Simulation summary

single gas-phase pair of neutral Ti and Tc atoms, lowest-energy state found, with respect to the isolated atoms by scalar-relativistic r2SCAN (remark: not checked against measurements) → pair potential V(r) at r = 0.6 Å 911.9 eV, pair potential V(r) at r = 0.7 Å 524.0 eV, pair potential V(r) at r = 0.8 Å 294.7 eV
single gas-phase pair of neutral Se and Tl atoms, lowest-energy state found, with respect to the isolated atoms by scalar-relativistic MP2 (remark: not checked against measurements; lacks spin-orbit coupling, which matters here) → pair potential V(r) at r = 1.8 Å 4.215 eV, pair potential V(r) at r = 2 Å -0.272 eV, pair potential V(r) at r = 2.2 Å -2.013 eV
single gas-phase pair of neutral Cs and Hg atoms, lowest-energy state found, with respect to the isolated atoms by scalar-relativistic PBE0 (remark: not checked against measurements) → pair potential V(r) at r = 2.6 Å 1.723 eV, pair potential V(r) at r = 2.8 Å 1.022 eV, pair potential V(r) at r = 3 Å 0.544 eV, pair potential V(r) at r = 3.25 Å 0.209 eV, pair potential V(r) at r = 3.5 Å 0.042 eV, pair potential V(r) at r = 3.75 Å -0.035 eV
single gas-phase pair of neutral O and Pt atoms, lowest-energy state found, with respect to the isolated atoms by scalar-relativistic LDA (remark: not checked against measurements) → pair potential V(r) at r = 0.5 Å 932.2 eV, pair potential V(r) at r = 0.6 Å 503.3 eV, pair potential V(r) at r = 0.7 Å 276.9 eV
an isolated pair of neutral Sb and Cs atoms, lowest electronic state found, relative to the separate atoms by scalar-relativistic PBE0 (remark: not checked against measurements) → pair potential V(r) at r = 1.4 Å 72.96 eV, pair potential V(r) at r = 1.5 Å 51.41 eV, pair potential V(r) at r = 1.6 Å 36.09 eV, pair potential V(r) at r = 1.8 Å 17.46 eV, pair potential V(r) at r = 2 Å 8.183 eV, pair potential V(r) at r = 2.2 Å 3.664 eV
single gas-phase pair of neutral Fe and Co atoms, lowest-energy state found, with respect to the isolated atoms by scalar-relativistic r2SCAN (remark: not checked against measurements; r2SCAN's free Co atom has a configuration that isn't the lowest in CCSD(T)) → pair potential V(r) at r = 0.8 Å 178.8 eV, pair potential V(r) at r = 0.9 Å 103.3 eV, pair potential V(r) at r = 1 Å 58.96 eV, pair potential V(r) at r = 1.1 Å 33.42 eV, pair potential V(r) at r = 1.2 Å 19.17 eV, pair potential V(r) at r = 1.3 Å 10.88 eV
single gas-phase pair of neutral Fe and Se atoms, lowest-energy state found, with respect to the isolated atoms by scalar-relativistic r2SCAN (remark: not checked against measurements) → pair potential V(r) at r = 2 Å -3.308 eV
single gas-phase pair of neutral Fe and Y atoms, lowest-energy state found, with respect to the isolated atoms by scalar-relativistic Hartree-Fock (remark: not checked against measurements) → pair potential V(r) at r = 0.6 Å 931.6 eV, pair potential V(r) at r = 0.7 Å 537.6 eV, pair potential V(r) at r = 0.8 Å 301.4 eV, pair potential V(r) at r = 0.9 Å 175.1 eV, pair potential V(r) at r = 1 Å 105.9 eV, pair potential V(r) at r = 1.1 Å 66.39 eV
an isolated pair of neutral Zn and La atoms, lowest electronic state found, relative to the separate atoms by scalar-relativistic ωB97M-V (remark: not checked against measurements) → pair potential V(r) at r = 0.7 Å 771.3 eV, pair potential V(r) at r = 0.8 Å 458.9 eV, pair potential V(r) at r = 0.9 Å 276.2 eV, pair potential V(r) at r = 1 Å 171.8 eV, pair potential V(r) at r = 1.1 Å 111.0 eV, pair potential V(r) at r = 1.2 Å 73.76 eV
single gas-phase pair of neutral Cu and Bi atoms, lowest-energy state found, with respect to the isolated atoms by scalar-relativistic PBE0 (remark: not checked against measurements; lacks spin-orbit coupling, which matters here) → pair potential V(r) at r = 1.8 Å 3.530 eV, pair potential V(r) at r = 2 Å 0.023 eV, pair potential V(r) at r = 2.2 Å -1.351 eV
single gas-phase pair of neutral Ba and Pt atoms, lowest-energy state found, with respect to the isolated atoms by scalar-relativistic PBE0 (remark: not checked against measurements) → pair potential V(r) at r = 0.9 Å 545.5 eV, pair potential V(r) at r = 1 Å 338.7 eV, pair potential V(r) at r = 1.1 Å 210.9 eV
single gas-phase pair of neutral N and In atoms, lowest-energy state found, with respect to the isolated atoms by scalar-relativistic PBE0 (remark: not checked against measurements) → pair potential V(r) at r = 0.15 Å 11210.6 eV, pair potential V(r) at r = 0.2 Å 6540.4 eV, pair potential V(r) at r = 0.25 Å 4066.3 eV, pair potential V(r) at r = 0.3 Å 2659.6 eV, pair potential V(r) at r = 0.35 Å 1828.7 eV, pair potential V(r) at r = 0.4 Å 1311.8 eV
single gas-phase pair of neutral Kr and Pd atoms, lowest-energy state found, with respect to the isolated atoms by scalar-relativistic Hartree-Fock (remark: not checked against measurements) → pair potential V(r) at r = 0.3 Å 10044.0 eV, pair potential V(r) at r = 0.35 Å 6778.0 eV, pair potential V(r) at r = 0.4 Å 4815.9 eV, pair potential V(r) at r = 0.45 Å 3401.6 eV, pair potential V(r) at r = 0.5 Å 2433.1 eV, pair potential V(r) at r = 0.6 Å 1354.5 eV
an isolated pair of neutral Ar and V atoms, lowest electronic state found, relative to the separate atoms by scalar-relativistic CCSD(T) (remark: not checked against measurements) → pair potential V(r) at r = 0.2 Å 7989.7 eV, pair potential V(r) at r = 0.25 Å 5101.1 eV, pair potential V(r) at r = 0.3 Å 3351.2 eV, pair potential V(r) at r = 0.35 Å 2292.3 eV, pair potential V(r) at r = 0.4 Å 1617.8 eV, pair potential V(r) at r = 0.45 Å 1171.3 eV
an isolated pair of neutral Fe and Re atoms, lowest electronic state found, relative to the separate atoms by scalar-relativistic PBE0 (remark: not checked against measurements; lacks spin-orbit coupling, which matters here) → pair potential V(r) at r = 1 Å 128.9 eV, pair potential V(r) at r = 1.1 Å 75.12 eV, pair potential V(r) at r = 1.2 Å 43.12 eV, pair potential V(r) at r = 1.3 Å 24.23 eV, pair potential V(r) at r = 1.4 Å 13.32 eV, pair potential V(r) at r = 1.5 Å 7.182 eV
an isolated pair of neutral Nb and Mo atoms, lowest electronic state found, relative to the separate atoms by scalar-relativistic CCSD(T) (remark: not checked against measurements) → pair potential V(r) at r = 0.45 Å 3507.2 eV, pair potential V(r) at r = 0.5 Å 2516.3 eV, pair potential V(r) at r = 0.6 Å 1408.3 eV, pair potential V(r) at r = 0.7 Å 843.2 eV, pair potential V(r) at r = 0.8 Å 510.8 eV, pair potential V(r) at r = 0.9 Å 304.3 eV